Relaxed structures from a DFT study of Ni on Pt's site at the intrinsic stacking fault on (111) in Pt (Fm-3m)

They can include metastable forms and reference structures, such as a clean host or a free molecule. Learned potentials proposed many of the starting structures, and made any amorphous part.

A guest at one site (NiPt131, net moment 7 μB), relaxed in r2SCAN:
132
Lattice="8.3613 -4.8274 0 0 9.6548 0 0 0 25.1164" pbc="T T T"
Pt 5.576 -3.219 2.238
Pt 1.393 -0.803 2.249
Pt 4.181 -0.805 2.244
Pt 6.969 -0.805 2.238
Pt 0.001 1.608 2.249
Pt 2.786 1.608 2.249
Pt 5.573 1.608 2.239
Pt 1.393 4.023 2.243
Pt 4.179 4.022 2.238
Pt 6.968 4.023 2.243
Pt 0 6.438 2.238
Pt 2.787 6.439 2.239
Pt 6.971 -4.023 4.526
Pt 2.786 -1.607 4.527
Pt 5.573 -1.608 4.514
Pt 1.394 0.805 4.544
Pt 4.178 0.804 4.527
Pt 6.968 0.805 4.515
Pt 0.002 3.216 4.526
Pt 2.785 3.216 4.526
Pt 5.576 3.219 4.513
Pt 1.393 5.63 4.513
Pt 4.181 5.632 4.515
Pt 0.001 8.048 4.526
Pt 4.183 -2.414 6.793
Pt 6.967 -2.414 6.793
Pt 0.001 -0.001 6.824
Pt 2.787 0 6.826
Pt 5.576 -0.002 6.793
Pt 1.395 2.413 6.824
Pt 4.181 2.414 6.792
Pt 6.964 2.413 6.791
Pt 0 4.83 6.792
Pt 2.786 4.831 6.791
Pt 5.572 4.826 6.792
Pt 1.394 7.241 6.792
Pt 5.591 -3.229 9.064
Pt 1.389 -0.784 9.106
Pt 4.194 -0.812 9.071
Pt 6.985 -0.814 9.064
Pt 0.02 1.598 9.102
Pt 2.767 1.603 9.106
Pt 5.556 1.597 9.064
Pt 8.354 1.623 9.059
Pt 1.393 4.042 9.064
Pt 4.165 4.023 9.059
Pt 6.951 4.014 9.064
Pt 2.789 6.459 9.064
Pt 6.95 0.785 11.347
Pt 4.188 5.657 11.347
Pt 7.038 -4.039 11.357
Pt 5.58 -1.612 11.352
Pt 2.747 -1.548 11.358
Ni 1.379 0.813 11.374
Pt 4.107 0.809 11.358
Pt 0.049 3.166 11.357
Pt 2.776 3.219 11.356
Pt 5.561 3.217 11.35
Pt 8.355 3.227 11.356
Pt 1.388 5.644 11.35
Pt 1.394 -0.8 13.645
Pt 2.783 1.607 13.645
Pt 4.19 -0.81 13.674
Pt 6.977 -0.805 13.673
Pt 0.003 1.608 13.651
Pt 5.572 1.601 13.671
Pt 1.394 4.03 13.677
Pt 4.175 4.02 13.677
Pt 6.962 4.019 13.677
Pt 0 6.443 13.677
Pt 2.792 6.442 13.671
Pt 5.579 6.429 13.673
Pt 6.972 -4.026 15.974
Pt 2.79 -1.607 15.973
Pt 5.579 -1.612 15.974
Pt 1.395 0.804 15.954
Pt 4.18 0.801 15.973
Pt 6.97 0.805 15.978
Pt 0.004 3.216 15.974
Pt 2.784 3.214 15.974
Pt 5.573 3.215 15.975
Pt 1.396 5.635 15.975
Pt 4.182 5.63 15.978
Pt 0.002 8.05 15.974
Pt 4.183 -2.415 18.246
Pt 6.97 -2.415 18.243
Pt 0.003 0 18.24
Pt 2.788 0 18.24
Pt 5.576 -0.001 18.246
Pt 1.395 2.411 18.24
Pt 4.181 2.412 18.243
Pt 6.969 2.413 18.246
Pt 0.002 4.827 18.246
Pt 2.788 4.827 18.246
Pt 5.575 4.826 18.246
Pt 1.395 7.241 18.243
Pt 5.576 -3.219 20.52
Pt 1.394 -0.804 20.518
Pt 4.182 -0.805 20.521
Pt 6.969 -0.806 20.52
Pt 0.002 1.608 20.518
Pt 2.787 1.608 20.518
Pt 5.574 1.608 20.52
Pt 1.394 4.022 20.52
Pt 4.181 4.022 20.52
Pt 6.968 4.022 20.52
Pt 0.001 6.437 20.52
Pt 2.788 6.437 20.52
Pt 6.969 -4.024 22.8
Pt 2.787 -1.608 22.801
Pt 5.575 -1.61 22.799
Pt 1.394 0.804 22.803
Pt 4.18 0.804 22.801
Pt 6.968 0.804 22.798
Pt 0.001 3.218 22.8
Pt 2.786 3.218 22.8
Pt 5.573 3.218 22.799
Pt 1.394 5.633 22.799
Pt 4.181 5.632 22.798
Pt 0 8.047 22.8
Pt 4.181 -2.413 25.077
Pt 6.969 -2.414 25.078
Pt 0 0 25.084
Pt 2.787 0 25.085
Pt 5.574 0 25.077
Pt 1.394 2.414 25.084
Pt 4.18 2.413 25.079
Pt 6.967 2.414 25.077
Pt 0 4.827 25.077
Pt 2.787 4.828 25.077
Pt 5.574 4.827 25.077
Pt 1.393 7.242 25.079

A guest at one site (NiPt131, net moment 7.4 μB), relaxed in r2SCAN:
132
Lattice="8.3613 -4.8274 0 0 9.6548 0 0 0 25.1164" pbc="T T T"
Pt 5.574 -3.218 2.239
Pt 6.966 -0.804 2.236
Pt 6.969 4.024 2.236
Pt 0 6.437 2.239
Pt 2.787 6.435 2.236
Pt 1.395 -0.802 2.25
Pt 4.179 -0.802 2.25
Pt 0.003 1.609 2.25
Pt 2.787 1.609 2.271
Pt 5.572 1.609 2.25
Pt 1.395 4.021 2.25
Pt 4.179 4.021 2.25
Pt 2.787 -1.603 4.525
Pt 5.582 -1.611 4.52
Pt 6.973 0.799 4.52
Pt 0.005 3.215 4.525
Pt 5.569 3.215 4.525
Pt 8.353 3.217 4.52
Pt 1.396 5.639 4.52
Pt 4.178 5.639 4.52
Pt 6.963 5.626 4.52
Pt 1.393 0.804 4.555
Pt 4.181 0.804 4.555
Pt 2.787 3.219 4.555
Pt 4.184 -2.387 6.796
Pt 6.989 -2.43 6.796
Pt 5.592 -0.01 6.797
Pt 6.946 2.398 6.796
Pt 0.025 4.817 6.796
Pt 2.787 4.848 6.797
Pt 5.55 4.817 6.796
Pt 8.344 4.817 6.797
Pt 1.39 7.268 6.796
Pt 2.787 0.034 6.853
Pt 1.423 2.397 6.853
Pt 4.151 2.397 6.853
Pt 5.574 -3.218 9.047
Pt 0 6.437 9.047
Pt 1.404 -0.777 9.059
Pt 4.17 -0.777 9.059
Pt 6.976 -0.809 9.051
Pt 0.029 1.605 9.059
Ni 2.787 1.609 9.089
Pt 5.545 1.605 9.059
Pt 1.412 4 9.059
Pt 4.162 4 9.059
Pt 6.96 4.018 9.051
Pt 2.787 6.446 9.051
Pt 6.98 -4.011 11.34
Pt 5.557 -1.604 11.34
Pt 8.351 -1.603 11.349
Pt 1.409 0.814 11.31
Pt 4.165 0.814 11.31
Pt 6.955 0.817 11.34
Pt 2.787 3.2 11.31
Pt 5.584 3.224 11.349
Pt 1.389 5.615 11.34
Pt 4.185 5.615 11.34
Pt 2.787 8.034 11.349
Pt 0.017 8.051 11.34
Pt 5.574 -3.218 13.672
Pt 1.393 -0.803 13.673
Pt 4.181 -0.803 13.673
Pt 6.969 -0.805 13.672
Pt 0.001 1.608 13.673
Pt 2.787 1.609 13.656
Pt 5.573 1.608 13.673
Pt 1.395 4.022 13.673
Pt 4.179 4.022 13.673
Pt 6.967 4.022 13.672
Pt 0 6.437 13.672
Pt 2.787 6.438 13.672
Pt 6.97 -4.022 15.975
Pt 5.573 -1.608 15.975
Pt 8.36 -1.608 15.978
Pt 1.396 0.806 15.973
Pt 4.178 0.806 15.973
Pt 6.966 0.805 15.975
Pt 2.787 3.216 15.973
Pt 5.575 3.219 15.978
Pt 1.394 5.63 15.975
Pt 4.18 5.63 15.975
Pt 0.002 8.047 15.975
Pt 2.787 8.044 15.978
Pt 4.181 -2.414 18.245
Pt 6.968 -2.414 18.245
Pt 0 0 18.246
Pt 2.787 0 18.246
Pt 5.574 0 18.246
Pt 1.394 2.413 18.246
Pt 4.18 2.413 18.246
Pt 6.968 2.414 18.245
Pt 0 4.828 18.245
Pt 2.787 4.827 18.246
Pt 5.574 4.828 18.245
Pt 1.393 7.241 18.245
Pt 5.574 -3.218 20.518
Pt 1.393 -0.803 20.523
Pt 4.181 -0.803 20.523
Pt 6.969 -0.805 20.52
Pt 0.001 1.608 20.523
Pt 2.787 1.609 20.525
Pt 5.573 1.608 20.523
Pt 1.395 4.023 20.523
Pt 4.179 4.023 20.523
Pt 6.966 4.022 20.52
Pt 0 6.437 20.518
Pt 2.787 6.438 20.52
Pt 2.787 -1.608 22.801
Pt 5.575 -1.609 22.8
Pt 1.394 0.805 22.808
Pt 4.181 0.805 22.808
Pt 6.968 0.804 22.8
Pt 0.001 3.218 22.801
Pt 2.787 3.218 22.808
Pt 5.573 3.218 22.801
Pt 8.36 3.218 22.8
Pt 1.394 5.633 22.8
Pt 4.18 5.633 22.8
Pt 6.967 5.631 22.8
Pt 4.181 -2.412 25.078
Pt 6.969 -2.415 25.078
Pt 0 0 25.083
Pt 2.787 0.002 25.09
Pt 5.574 0 25.083
Pt 1.395 2.413 25.09
Pt 4.179 2.413 25.09
Pt 6.966 2.412 25.078
Pt 0.002 4.827 25.078
Pt 2.787 4.827 25.083
Pt 5.572 4.827 25.078
Pt 1.393 7.243 25.078

A guest at one site (NiPt131, net moment 7 μB), relaxed in r2SCAN:
132
Lattice="8.3613 -4.8274 0 0 9.6548 0 0 0 25.1164" pbc="T T T"
Pt 5.577 -3.22 2.247
Pt 4.185 -0.809 2.243
Pt 6.969 -0.799 2.243
Pt 2.785 1.608 2.247
Pt 5.568 1.608 2.243
Pt 1.392 4.028 2.243
Pt 4.177 4.019 2.243
Pt 0 6.439 2.247
Pt 2.793 6.435 2.243
Pt 1.394 -0.805 2.272
Pt 0 1.609 2.272
Pt 6.968 4.023 2.272
Pt 2.802 -1.618 4.523
Pt 5.595 -1.618 4.526
Pt 4.163 0.791 4.526
Pt 6.965 0.827 4.526
Pt 0 3.236 4.523
Pt 2.766 3.21 4.526
Pt 5.559 3.21 4.523
Pt 4.198 5.618 4.526
Pt 1.397 5.654 4.526
Pt 6.994 -4.038 4.571
Pt 1.367 0.789 4.571
Pt 0 8.076 4.571
Pt 4.18 -2.414 6.789
Pt 6.982 -2.439 6.789
Ni 0 0 6.794
Pt 2.758 0 6.789
Pt 5.574 0 6.789
Pt 1.379 2.388 6.789
Pt 4.181 2.414 6.789
Pt 6.983 2.439 6.789
Pt 0 4.827 6.789
Pt 2.787 4.827 6.789
Pt 5.604 4.828 6.789
Pt 1.379 7.267 6.789
Pt 5.56 -3.21 9.048
Pt 1.367 -0.789 9
Pt 4.163 -0.791 9.046
Pt 6.965 -0.827 9.046
Pt 0 1.578 9
Pt 2.802 1.618 9.048
Pt 5.595 1.618 9.046
Pt 1.397 4.001 9.046
Pt 4.198 4.037 9.046
Pt 6.995 4.038 9
Pt 0 6.42 9.048
Pt 2.766 6.445 9.046
Pt 6.97 -4.024 11.32
Pt 2.794 -1.613 11.346
Pt 1.392 0.804 11.32
Pt 0 3.226 11.346
Pt 5.567 3.214 11.346
Pt 0 8.048 11.32
Pt 5.576 -1.609 11.35
Pt 4.18 0.803 11.35
Pt 6.967 0.807 11.35
Pt 2.785 3.218 11.35
Pt 1.395 5.634 11.35
Pt 4.182 5.63 11.35
Pt 5.578 -3.22 13.677
Pt 1.393 -0.804 13.666
Pt 4.182 -0.807 13.683
Pt 6.969 -0.802 13.683
Pt 0 1.608 13.666
Pt 2.784 1.607 13.677
Pt 5.572 1.609 13.683
Pt 1.392 4.025 13.683
Pt 4.179 4.021 13.683
Pt 6.969 4.023 13.666
Pt 0 6.441 13.677
Pt 2.79 6.437 13.683
Pt 6.969 -4.023 15.976
Pt 2.783 -1.607 15.979
Pt 5.573 -1.61 15.982
Pt 1.393 0.804 15.976
Pt 4.181 0.806 15.982
Pt 6.969 0.804 15.982
Pt 0 3.214 15.979
Pt 2.788 3.218 15.982
Pt 5.578 3.221 15.979
Pt 1.392 5.631 15.982
Pt 4.18 5.633 15.982
Pt 0 8.047 15.976
Pt 4.18 -2.413 18.249
Pt 0 0 18.249
Pt 5.574 0 18.25
Pt 4.181 2.414 18.249
Pt 0 4.827 18.249
Pt 2.787 4.827 18.25
Pt 6.968 -2.415 18.25
Pt 2.786 0 18.25
Pt 1.393 2.413 18.25
Pt 6.968 2.415 18.25
Pt 5.575 4.827 18.25
Pt 1.393 7.242 18.25
Pt 5.575 -3.219 20.524
Pt 1.393 -0.804 20.529
Pt 4.181 -0.805 20.524
Pt 6.968 -0.804 20.524
Pt 0 1.609 20.529
Pt 2.786 1.609 20.524
Pt 5.574 1.609 20.524
Pt 1.393 4.023 20.524
Pt 4.181 4.022 20.524
Pt 6.968 4.023 20.529
Pt 0 6.437 20.524
Pt 2.788 6.437 20.524
Pt 6.969 -4.024 22.811
Pt 2.787 -1.609 22.806
Pt 5.576 -1.61 22.802
Pt 1.392 0.804 22.811
Pt 4.179 0.803 22.802
Pt 6.967 0.806 22.802
Pt 0 3.218 22.806
Pt 2.786 3.218 22.802
Pt 5.574 3.218 22.806
Pt 1.394 5.634 22.802
Pt 4.182 5.631 22.802
Pt 0 8.047 22.811
Pt 4.18 -2.413 25.077
Pt 6.969 -2.416 25.089
Pt 0 0 25.105
Pt 2.785 0 25.089
Pt 5.574 0 25.08
Pt 1.392 2.412 25.089
Pt 4.182 2.414 25.077
Pt 6.969 2.416 25.089
Pt 0 4.826 25.077
Pt 2.787 4.827 25.08
Pt 5.577 4.827 25.089
Pt 1.392 7.243 25.089

A guest at one site (NiPt131, net moment 6.8 μB), relaxed in r2SCAN:
132
Lattice="8.3613 -4.8274 0 0 9.6548 0 0 0 25.1164" pbc="T T T"
Pt 2.787 0.03 0.017
Pt 1.42 2.399 0.017
Pt 4.155 2.399 0.017
Pt 5.574 -3.218 2.239
Pt 1.408 -0.78 2.238
Pt 4.166 -0.78 2.238
Pt 6.968 -0.804 2.238
Pt 0.029 1.609 2.238
Ni 2.787 1.609 2.238
Pt 5.545 1.609 2.238
Pt 1.408 3.998 2.238
Pt 4.166 3.998 2.238
Pt 6.968 4.023 2.238
Pt 0 6.437 2.239
Pt 2.787 6.436 2.238
Pt 6.986 -4.009 4.507
Pt 5.553 -1.601 4.507
Pt 8.346 -1.6 4.508
Pt 1.42 0.82 4.459
Pt 4.155 0.82 4.459
Pt 6.95 0.819 4.507
Pt 2.787 3.188 4.459
Pt 5.59 3.227 4.508
Pt 1.39 5.609 4.507
Pt 4.184 5.609 4.507
Pt 2.787 8.028 4.508
Pt 0.021 8.054 4.507
Pt 6.963 -2.408 6.784
Pt 0.005 0.003 6.779
Pt 2.787 0 6.755
Pt 5.569 0.003 6.779
Pt 8.354 0.001 6.784
Pt 1.394 2.414 6.755
Pt 4.18 2.414 6.755
Pt 6.972 2.419 6.784
Pt 2.787 4.822 6.779
Pt 5.581 4.829 6.784
Pt 1.396 7.234 6.784
Pt 4.178 7.234 6.784
Pt 1.395 -0.802 9.045
Pt 4.179 -0.802 9.045
Pt 0.003 1.609 9.045
Pt 2.787 1.609 9.03
Pt 5.571 1.609 9.045
Pt 1.395 4.02 9.045
Pt 4.179 4.02 9.045
Pt 5.574 -3.218 9.053
Pt 6.969 -0.805 9.056
Pt 6.967 4.022 9.056
Pt 0 6.437 9.053
Pt 2.787 6.438 9.056
Pt 1.394 0.805 11.346
Pt 4.18 0.805 11.346
Pt 2.787 3.218 11.346
Pt 2.787 -1.608 11.351
Pt 5.575 -1.609 11.353
Pt 6.968 0.804 11.353
Pt 0.001 3.217 11.351
Pt 5.573 3.217 11.351
Pt 8.36 3.218 11.353
Pt 1.394 5.633 11.353
Pt 4.18 5.633 11.353
Pt 6.967 5.631 11.353
Pt 5.574 -3.218 13.685
Pt 1.394 -0.804 13.684
Pt 4.18 -0.804 13.684
Pt 6.967 -0.804 13.684
Pt 0.001 1.609 13.684
Pt 2.787 1.609 13.683
Pt 5.573 1.609 13.684
Pt 1.394 4.022 13.684
Pt 4.18 4.022 13.684
Pt 6.968 4.023 13.684
Pt 0 6.437 13.685
Pt 2.787 6.436 13.684
Pt 6.969 -4.022 15.985
Pt 2.787 -1.609 15.986
Pt 5.573 -1.608 15.985
Pt 1.395 0.805 15.99
Pt 4.18 0.805 15.99
Pt 6.967 0.805 15.985
Pt 0 3.218 15.986
Pt 2.787 3.217 15.99
Pt 5.574 3.218 15.986
Pt 1.394 5.631 15.985
Pt 4.18 5.631 15.985
Pt 0.001 8.046 15.985
Pt 4.181 -2.412 18.253
Pt 6.969 -2.415 18.253
Pt 0 0 18.256
Pt 2.787 0.001 18.261
Pt 5.574 0 18.256
Pt 1.395 2.413 18.261
Pt 4.179 2.413 18.261
Pt 6.967 2.413 18.253
Pt 0.001 4.827 18.253
Pt 2.787 4.827 18.256
Pt 5.573 4.827 18.253
Pt 1.393 7.242 18.253
Pt 5.574 -3.218 20.526
Pt 1.395 -0.802 20.535
Pt 4.179 -0.802 20.535
Pt 6.966 -0.804 20.523
Pt 0.003 1.609 20.535
Pt 5.572 1.609 20.535
Pt 1.395 4.021 20.535
Pt 4.179 4.021 20.535
Pt 6.969 4.024 20.523
Pt 0 6.437 20.526
Pt 2.787 6.435 20.523
Pt 2.787 1.609 20.551
Pt 2.787 -1.605 22.81
Pt 5.58 -1.611 22.806
Pt 1.393 0.804 22.835
Pt 4.181 0.804 22.835
Pt 6.972 0.8 22.806
Pt 0.004 3.216 22.81
Pt 2.787 3.218 22.835
Pt 5.57 3.216 22.81
Pt 8.355 3.217 22.806
Pt 1.395 5.638 22.806
Pt 4.179 5.638 22.806
Pt 6.963 5.627 22.806
Pt 4.184 -2.391 25.087
Pt 6.985 -2.428 25.087
Pt 5.589 -0.009 25.085
Pt 6.95 2.4 25.087
Pt 0.021 4.819 25.087
Pt 2.787 4.845 25.085
Pt 5.553 4.819 25.087
Pt 8.346 4.819 25.085
Pt 1.39 7.263 25.087

A guest at one site (NiPt131, net moment 6.8 μB), relaxed in r2SCAN:
132
Lattice="8.3613 -4.8274 0 0 9.6548 0 0 0 25.1164" pbc="T T T"
Pt 5.56 -3.21 2.231
Pt 1.368 -0.79 2.183
Pt 4.163 -0.791 2.229
Pt 6.965 -0.826 2.229
Pt 0 1.579 2.183
Pt 2.801 1.617 2.231
Pt 5.595 1.617 2.229
Pt 1.397 4.001 2.229
Pt 4.198 4.036 2.229
Pt 6.994 4.038 2.183
Pt 0 6.42 2.231
Pt 2.767 6.445 2.229
Pt 6.968 -4.023 4.483
Pt 2.783 -1.607 4.507
Pt 5.568 -1.608 4.511
Pt 1.394 0.805 4.483
Pt 4.185 0.809 4.511
Pt 6.97 0.798 4.511
Pt 0 3.213 4.507
Pt 2.794 3.22 4.511
Pt 5.578 3.221 4.507
Pt 1.392 5.626 4.511
Pt 4.176 5.637 4.511
Pt 0 8.045 4.483
Pt 4.182 -2.414 6.789
Pt 6.969 -2.416 6.778
Pt 0 0 6.762
Pt 2.785 0 6.778
Pt 5.574 0 6.786
Pt 1.392 2.412 6.778
Pt 4.179 2.413 6.789
Pt 6.969 2.416 6.778
Pt 0 4.829 6.789
Pt 2.787 4.827 6.786
Pt 5.577 4.827 6.778
Pt 1.392 7.243 6.778
Pt 1.392 -0.804 9.046
Pt 0 1.608 9.046
Pt 6.969 4.024 9.046
Pt 5.575 -3.219 9.051
Pt 4.18 -0.804 9.054
Pt 6.968 -0.806 9.054
Pt 2.786 1.608 9.051
Pt 5.575 1.61 9.054
Pt 1.394 4.022 9.054
Pt 4.182 4.023 9.054
Pt 0 6.438 9.051
Pt 2.786 6.437 9.054
Pt 6.969 -4.023 11.351
Pt 2.788 -1.61 11.355
Pt 5.575 -1.609 11.354
Pt 1.393 0.804 11.351
Pt 4.18 0.804 11.354
Pt 6.968 0.805 11.354
Pt 0 3.219 11.355
Pt 2.786 3.218 11.354
Pt 5.573 3.218 11.355
Pt 1.394 5.633 11.354
Pt 4.181 5.631 11.354
Pt 0 8.047 11.351
Pt 5.573 -3.218 13.685
Pt 1.393 -0.804 13.689
Pt 4.18 -0.804 13.686
Pt 6.968 -0.805 13.686
Pt 0 1.608 13.689
Pt 2.788 1.61 13.685
Pt 5.575 1.609 13.686
Pt 1.394 4.022 13.686
Pt 4.181 4.023 13.686
Pt 6.969 4.023 13.689
Pt 0 6.436 13.685
Pt 2.786 6.437 13.686
Pt 6.969 -4.024 15.994
Pt 2.786 -1.608 15.989
Pt 5.575 -1.61 15.986
Pt 1.392 0.804 15.994
Pt 4.18 0.804 15.986
Pt 6.968 0.806 15.986
Pt 0 3.217 15.989
Pt 2.786 3.218 15.986
Pt 5.575 3.219 15.989
Pt 1.394 5.633 15.986
Pt 4.182 5.631 15.986
Pt 0 8.047 15.994
Pt 4.179 -2.413 18.251
Pt 6.969 -2.416 18.262
Pt 0 0 18.278
Pt 2.785 0 18.262
Pt 5.574 0 18.254
Pt 1.392 2.411 18.262
Pt 4.182 2.414 18.251
Pt 6.969 2.416 18.262
Pt 0 4.826 18.251
Pt 2.787 4.827 18.254
Pt 5.577 4.827 18.262
Pt 1.392 7.243 18.262
Pt 5.578 -3.221 20.533
Pt 4.185 -0.809 20.529
Pt 6.97 -0.798 20.529
Pt 2.783 1.607 20.533
Pt 5.568 1.608 20.529
Pt 1.392 4.029 20.529
Pt 4.176 4.018 20.529
Pt 0 6.441 20.533
Pt 2.794 6.435 20.529
Pt 1.394 -0.805 20.557
Pt 0 1.609 20.557
Pt 6.968 4.023 20.557
Pt 2.801 -1.617 22.809
Pt 5.595 -1.617 22.811
Pt 4.163 0.791 22.811
Pt 6.965 0.826 22.811
Pt 0 3.235 22.809
Pt 2.767 3.21 22.811
Pt 5.56 3.21 22.809
Pt 4.198 5.618 22.811
Pt 1.397 5.654 22.811
Pt 6.994 -4.038 22.857
Pt 1.368 0.79 22.857
Pt 0 8.076 22.857
Pt 4.181 -2.414 25.078
Pt 6.982 -2.439 25.078
Ni 0 0 25.078
Pt 2.758 0 25.078
Pt 5.574 0 25.078
Pt 1.379 2.389 25.078
Pt 4.181 2.414 25.078
Pt 6.982 2.439 25.078
Pt 0 4.827 25.078
Pt 2.787 4.827 25.078
Pt 5.603 4.827 25.078
Pt 1.379 7.266 25.078
